Simulation summary

crystal	space group	case	functional	result
NbTi₂SSe₅	P3m1, No. 156	(0001) biaxial strain, ε = +3%	r2SCAN+rVV10	mean density of states in a window of roughly ±0.2 eV centred on EF 0.461 states/eV per atom; strain energy 17.06 meV atom⁻¹; average in-plane stress (tensile positive) 4.187 GPa
ZrTi₂Pt₂NiGe₃	P1, No. 1	P1-type order, 50% pairs of dissimilar atoms	DFT-HSE06	formation energy per atom -0.97 eV atom⁻¹
Sc3InO6	R3	on the lattice of Sc3VO6	GW (G0W0@r2SCAN)	calculated band-gap energy 6.21 eV
FePd	R3̄m, No. 166	-	MACE-MPA-0 (machine-learned potential)	isotropic shear modulus μ (Hill approximation) 64.11 GPa; Hill-averaged Young's modulus 170.1 GPa; energy relative to the CsCl-type phase -48.37 meV atom⁻¹; Poisson's ratio νH in the Hill approximation 0.327; polycrystalline P-wave velocity 5.103 km/s; aggregate shear-wave velocity VS 2.589 km/s